First-principles data

Compound; Space group; Case; Functional; Remark; Work function minus that of the bare surface [eV]
Ir; Fm-3m; adsorbed atomic H on the (111) surface, unreconstructed, with the B step (close-packed, with a triangular microfacet), on the vicinal (332) surface with terraces 12.5 Å wide, one H per 8.1 Å of step, with H at the step, bonded to 1 Ir of the step's edge; PBEsol; converged only to about 0.04 eV; 0.06
cobalt metal; Fm-3m, No. 225; N adatom on the (111) surface, N in a mid-terrace hcp site on unreconstructed vicinal (332), coordinated to 3 terrace Co, close-packed B-type steps (triangular microfacet), terrace width 11.3 Å, one N per 7.3 Å of step; PBEsol; converged only to about 0.04 eV; 0.06
titanium(III) nitride; Fm-3m, No. 225; N adatom on the (100) surface, (501) vicinal slab (unreconstructed, steps ∥ [010], terrace width 10.5 Å), mid-terrace N, one N per 8.4 Å step length, bonds: 1×N (terrace), 2×Ti (terrace); PBEsol; converged only to about 0.04 eV; 0.42